DFT results

monoclinic HfO2, Hf-site vacancy (VHf), total spin moment of 1 μB in the -1 charge state and 0 μB in the -2 charge state, with a metastable structure in the -2 charge state / DD-r2SCAN (remark: one charge is never the lowest (negative U); one vibration describes it poorly; such barriers missed their lab check, and real ones can be far lower) / ΔEb for electron capture, q = -1 (classical, from potential energy curves along the configuration coordinate): 1.07 eV / Marcus barrier for electron capture in charge state -1: 0.41 eV
alpha-quartz SiO2 (P3221), Os on Si's site, net spin 0 μB at charge 0 and 1 μB at charge -1, in a metastable form at charge -1 / HSE06 (remark: the spin is unsure; a lower electronic state was found; the carrier changes its orbital on the way; from an extrapolated curve; such barriers missed their lab check, and real ones can be far lower) / ΔEb for electron capture, q = 0 (classical, from potential energy curves along the configuration coordinate): 0.06 eV